Simulation summary

transition-state theory with Eckart tunneling on ωB97M-V//ωB97X-D3(BJ) run on gas-phase silylation reaction AlF₃ + Si₂H₆ → Al(SiH₃)F₂ + SiH₃F (remark: not checked against measurements) finished: log₁₀ of the second-order rate constant (cm³ molecule⁻¹ s⁻¹) in the infinite-pressure limit at 100 °C = -24.4, log₁₀ of the second-order rate constant (cm³ molecule⁻¹ s⁻¹) in the infinite-pressure limit at 200 °C = -22.1, log₁₀ of the second-order rate constant (cm³ molecule⁻¹ s⁻¹) in the infinite-pressure limit at 300 °C = -20.6, log₁₀ of the second-order rate constant (cm³ molecule⁻¹ s⁻¹) in the infinite-pressure limit at 400 °C = -19.6
transition-state theory with Eckart tunneling on PBE0-D3(BJ)//ωB97X-D3(BJ) run on gas-phase reaction CH3CH2SH + SiCl(OSiH3)3 → HCl + Si(OSiH3)3(SCH2CH3), second reactant: a molecular model of a chloride; surface modeled: silica (remark: not checked against measurements) finished: log₁₀ of the second-order rate constant (cm³ molecule⁻¹ s⁻¹) in the infinite-pressure limit at 100 °C = -30.7, log₁₀ of the second-order rate constant (cm³ molecule⁻¹ s⁻¹) in the infinite-pressure limit at 200 °C = -27.8, log₁₀ of the second-order rate constant (cm³ molecule⁻¹ s⁻¹) in the infinite-pressure limit at 300 °C = -25.9, log₁₀ of the second-order rate constant (cm³ molecule⁻¹ s⁻¹) in the infinite-pressure limit at 400 °C = -24.5
transition-state theory with Eckart tunneling on ωB97M-V//ωB97X-D3(BJ) run on the gas-phase ligand exchange Rh(CH2CHCH2)3 + AlH(CH3)2 → RhH(CH2CHCH2)2 + Al(CH2CHCH2)(CH3)2 (remark: not checked against measurements) finished: log₁₀ of the second-order rate constant (cm³ molecule⁻¹ s⁻¹) in the infinite-pressure limit at 100 °C = -18.1, log₁₀ of the second-order rate constant (cm³ molecule⁻¹ s⁻¹) in the infinite-pressure limit at 200 °C = -17.6, log₁₀ of the second-order rate constant (cm³ molecule⁻¹ s⁻¹) in the infinite-pressure limit at 300 °C = -17.2, log₁₀ of the second-order rate constant (cm³ molecule⁻¹ s⁻¹) in the infinite-pressure limit at 400 °C = -16.9
transition-state theory with Eckart tunneling on ωB97M-V//ωB97X-D3(BJ) run on gas-phase silylation reaction IrH(CO)₄ + Si₂H₆ → Ir(SiH₃)(CO)₄ + SiH₄ (remark: not checked against measurements) finished: log₁₀ of the second-order rate constant (cm³ molecule⁻¹ s⁻¹) in the infinite-pressure limit at 100 °C = -47.4, log₁₀ of the second-order rate constant (cm³ molecule⁻¹ s⁻¹) in the infinite-pressure limit at 200 °C = -40.3, log₁₀ of the second-order rate constant (cm³ molecule⁻¹ s⁻¹) in the infinite-pressure limit at 300 °C = -35.6, log₁₀ of the second-order rate constant (cm³ molecule⁻¹ s⁻¹) in the infinite-pressure limit at 400 °C = -32.3
transition-state theory with Eckart tunneling on PBE0-D3(BJ)//ωB97X-D3(BJ) run on ligand-exchange pathway from Ti(CH₃)Cl₃ + BH₃ to TiHCl₃ + BH₂CH₃ in the gas phase (remark: not checked against measurements; part of the path wasn't followed, so the barrier may be higher; overstated, as the saddle lies below the reactants; the pair may be trapped as a complex) finished: log₁₀ of the second-order rate constant (cm³ molecule⁻¹ s⁻¹) in the infinite-pressure limit at 100 °C = -13.2, log₁₀ of the second-order rate constant (cm³ molecule⁻¹ s⁻¹) in the infinite-pressure limit at 200 °C = -13.0, log₁₀ of the second-order rate constant (cm³ molecule⁻¹ s⁻¹) in the infinite-pressure limit at 300 °C = -12.9, log₁₀ of the second-order rate constant (cm³ molecule⁻¹ s⁻¹) in the infinite-pressure limit at 400 °C = -12.8
transition-state theory with Eckart tunneling on PW6B95-D3(BJ)//ωB97X-D3(BJ) run on gas-phase protolysis MoO2Cl2 + (CH3)2NNH2 → MoO2(CH3N(CH3)NH)Cl + HCl (remark: the same calculation in ωB97M-V missed its lab check on rates) finished: log₁₀ of the second-order rate constant (cm³ molecule⁻¹ s⁻¹) in the infinite-pressure limit at 100 °C = -18.0, log₁₀ of the second-order rate constant (cm³ molecule⁻¹ s⁻¹) in the infinite-pressure limit at 200 °C = -17.5, log₁₀ of the second-order rate constant (cm³ molecule⁻¹ s⁻¹) in the infinite-pressure limit at 300 °C = -17.1, log₁₀ of the second-order rate constant (cm³ molecule⁻¹ s⁻¹) in the infinite-pressure limit at 400 °C = -16.8
transition-state theory with Eckart tunneling on PW6B95-D3(BJ)//ωB97X-D3(BJ) run on gas-phase oxidative addition Ru(dmbd)(CO)2 + CH3OH → RuH(CH3O)(dmbd)(CO)2, dmbd: 2,3-dimethylbutadiene (remark: the same calculation in ωB97M-V missed its lab check on rates; part of the path wasn't followed, so the barrier may be higher; may be far slower at low pressure) finished: log₁₀ of the second-order rate constant (cm³ molecule⁻¹ s⁻¹) in the infinite-pressure limit at 100 °C = -27.9, log₁₀ of the second-order rate constant (cm³ molecule⁻¹ s⁻¹) in the infinite-pressure limit at 200 °C = -25.3, log₁₀ of the second-order rate constant (cm³ molecule⁻¹ s⁻¹) in the infinite-pressure limit at 300 °C = -23.5, log₁₀ of the second-order rate constant (cm³ molecule⁻¹ s⁻¹) in the infinite-pressure limit at 400 °C = -22.2
transition-state theory with Eckart tunneling on ωB97M-V//ωB97X-D3(BJ) run on ligand-exchange pathway from SiHCl₃ + SiH₂I₂ to SiCl₃I + SiH₃I in the gas phase (remark: not checked against measurements) finished: log₁₀ of the second-order rate constant (cm³ molecule⁻¹ s⁻¹) in the infinite-pressure limit at 100 °C = -43.1, log₁₀ of the second-order rate constant (cm³ molecule⁻¹ s⁻¹) in the infinite-pressure limit at 200 °C = -37.1, log₁₀ of the second-order rate constant (cm³ molecule⁻¹ s⁻¹) in the infinite-pressure limit at 300 °C = -33.2, log₁₀ of the second-order rate constant (cm³ molecule⁻¹ s⁻¹) in the infinite-pressure limit at 400 °C = -30.4
transition-state theory with Eckart tunneling on r2SCAN-D4//ωB97X-D3(BJ) run on gas-phase reaction Al(CH3CH(CH3)O)(CH3)2 + cyclo[CH2SiH2CH2SiH2] → Al(CH2SiH2CH2SiH2OCH(CH3)2)(CH3)2, second reactant: a molecular model of a carbosilane ring of two Si; surface modeled: a low-k organosilicate (remark: not checked against measurements; another of the model's groups binds in the highest saddle, which may lie too low; overstated, as the saddle lies below the reactants) finished: log₁₀ of the second-order rate constant (cm³ molecule⁻¹ s⁻¹) in the infinite-pressure limit at 100 °C = -16.0, log₁₀ of the second-order rate constant (cm³ molecule⁻¹ s⁻¹) in the infinite-pressure limit at 200 °C = -16.1, log₁₀ of the second-order rate constant (cm³ molecule⁻¹ s⁻¹) in the infinite-pressure limit at 300 °C = -16.1, log₁₀ of the second-order rate constant (cm³ molecule⁻¹ s⁻¹) in the infinite-pressure limit at 400 °C = -16.1
transition-state theory with Eckart tunneling on PBE0-D3(BJ)//ωB97X-D3(BJ) run on ligand-exchange pathway from RuCl₂(CO)₃ + BH₃ to RuHCl(CO)₃ + BH₂Cl in the gas phase (remark: not checked against measurements; in ωB97M-V at 300 °C it's limited by collisions, so only an upper bound; overstated, as the saddle lies below the reactants) finished: log₁₀ of the second-order rate constant (cm³ molecule⁻¹ s⁻¹) in the infinite-pressure limit at 100 °C = -9.2, log₁₀ of the second-order rate constant (cm³ molecule⁻¹ s⁻¹) in the infinite-pressure limit at 200 °C = -9.2, log₁₀ of the second-order rate constant (cm³ molecule⁻¹ s⁻¹) in the infinite-pressure limit at 300 °C = -9.1, log₁₀ of the second-order rate constant (cm³ molecule⁻¹ s⁻¹) in the infinite-pressure limit at 400 °C = -9.1
transition-state theory with Eckart tunneling on PW6B95-D3(BJ)//ωB97X-D3(BJ) run on gas-phase reaction Mo(CO)5 + B(OH)(OSiH3)2 → MoH(OB(OSiH3)2)(CO)5, second reactant: a molecular model of boron's hydroxyl; surface modeled: silica (remark: not checked against measurements) finished: log₁₀ of the second-order rate constant (cm³ molecule⁻¹ s⁻¹) in the infinite-pressure limit at 100 °C = -27.3, log₁₀ of the second-order rate constant (cm³ molecule⁻¹ s⁻¹) in the infinite-pressure limit at 200 °C = -24.8, log₁₀ of the second-order rate constant (cm³ molecule⁻¹ s⁻¹) in the infinite-pressure limit at 300 °C = -23.2, log₁₀ of the second-order rate constant (cm³ molecule⁻¹ s⁻¹) in the infinite-pressure limit at 400 °C = -22.0
transition-state theory with Eckart tunneling on PW6B95-D3(BJ)//ωB97X-D3(BJ) run on gas-phase silylation Mo((CH3)3CN)2(N(CH3)2)2 + SiH4 → Mo((CH3)3CN)2(N(CH3)2)(SiH3) + HN(CH3)2 (remark: not checked against measurements) finished: log₁₀ of the second-order rate constant (cm³ molecule⁻¹ s⁻¹) in the infinite-pressure limit at 100 °C = -31.8, log₁₀ of the second-order rate constant (cm³ molecule⁻¹ s⁻¹) in the infinite-pressure limit at 200 °C = -28.0, log₁₀ of the second-order rate constant (cm³ molecule⁻¹ s⁻¹) in the infinite-pressure limit at 300 °C = -25.5, log₁₀ of the second-order rate constant (cm³ molecule⁻¹ s⁻¹) in the infinite-pressure limit at 400 °C = -23.7
transition-state theory with Eckart tunneling on ωB97M-V//ωB97X-D3(BJ) run on gas-phase ligand exchange Ru(Me-amd)2(CO)2 + Si2H6 → RuH(Me-amd)(CO)2 + CH3NC(CH3)N(CH3)SiH2SiH3, Me-amd: N,N'-dimethylacetamidinate (remark: not checked against measurements) finished: log₁₀ of the second-order rate constant (cm³ molecule⁻¹ s⁻¹) in the infinite-pressure limit at 100 °C = -27.0, log₁₀ of the second-order rate constant (cm³ molecule⁻¹ s⁻¹) in the infinite-pressure limit at 200 °C = -24.8, log₁₀ of the second-order rate constant (cm³ molecule⁻¹ s⁻¹) in the infinite-pressure limit at 300 °C = -23.3, log₁₀ of the second-order rate constant (cm³ molecule⁻¹ s⁻¹) in the infinite-pressure limit at 400 °C = -22.2
transition-state theory with Eckart tunneling on PW6B95-D3(BJ)//ωB97X-D3(BJ) run on gas-phase reaction Ru(EtCp)(dmpd) + C6H5OH → Ru(OC6H5)(EtCp) + Hdmpd, second reactant: a molecular model of a phenolic hydroxyl; surface modeled: an oxidised carbon mask, or a resist; Hdmpd: 2,4-dimethyl-1,3-pentadiene, dmpd: 2,4-dimethylpentadienyl (remark: not checked against measurements; part of the path wasn't followed, so the barrier may be higher) finished: log₁₀ of the second-order rate constant (cm³ molecule⁻¹ s⁻¹) in the infinite-pressure limit at 100 °C = -26.7, log₁₀ of the second-order rate constant (cm³ molecule⁻¹ s⁻¹) in the infinite-pressure limit at 200 °C = -24.2, log₁₀ of the second-order rate constant (cm³ molecule⁻¹ s⁻¹) in the infinite-pressure limit at 300 °C = -22.8, log₁₀ of the second-order rate constant (cm³ molecule⁻¹ s⁻¹) in the infinite-pressure limit at 400 °C = -21.8
transition-state theory with Eckart tunneling on ωB97M-V//ωB97X-D3(BJ) run on vapor-phase oxidative addition (OA) step RhH(CO)₃ + H₂O → RhH₂(OH)(CO)₃ (remark: this method missed its lab check on rates; may be far slower at low pressure) finished: log₁₀ of the second-order rate constant (cm³ molecule⁻¹ s⁻¹) in the infinite-pressure limit at 100 °C = -35.2, log₁₀ of the second-order rate constant (cm³ molecule⁻¹ s⁻¹) in the infinite-pressure limit at 200 °C = -30.6, log₁₀ of the second-order rate constant (cm³ molecule⁻¹ s⁻¹) in the infinite-pressure limit at 300 °C = -27.5, log₁₀ of the second-order rate constant (cm³ molecule⁻¹ s⁻¹) in the infinite-pressure limit at 400 °C = -25.3
transition-state theory with Eckart tunneling on PW6B95-D3(BJ)//ωB97X-D3(BJ) run on the gas-phase reaction Si(CH3)3(OCH3) + Si(NH2)4 → Si(CH3)3(NHSi(NH2)3) + CH3OH, second reactant: a molecular model of an amino group; surface modeled: silicon nitride (remark: not checked against measurements) finished: log₁₀ of the second-order rate constant (cm³ molecule⁻¹ s⁻¹) in the infinite-pressure limit at 100 °C = -34.8, log₁₀ of the second-order rate constant (cm³ molecule⁻¹ s⁻¹) in the infinite-pressure limit at 200 °C = -30.8, log₁₀ of the second-order rate constant (cm³ molecule⁻¹ s⁻¹) in the infinite-pressure limit at 300 °C = -28.1, log₁₀ of the second-order rate constant (cm³ molecule⁻¹ s⁻¹) in the infinite-pressure limit at 400 °C = -26.3